Calculated properties

YSc2InN4 in No. 139, +2.25% [110]/[001] shear strain / DFT-r2SCAN / effective mass of electrons 0.36 m_0